First-principles data

alpha-Al2O3, oxygen-site chlorine adjacent to oxygen-site nitrogen by HSE06 (remark: Cl_O–N_O(+4) may not be converged; the host may rearrange around Cl_O–N_O(+4)) => binding energy E_b for Cl_O^• + N_O^••• -> (Cl_O–N_O)^•••• (energy cost of separating the pair) -0.47 eV
monoclinic HfO2 (P21/c), oxygen-site fluorine adjacent to hafnium-site indium by HSE06 (remark: the host may rearrange around In_Hf(+1)) => binding energy E_b for Fermi level at the host's own trapped hole's level (energy cost of separating the pair) 0.06 eV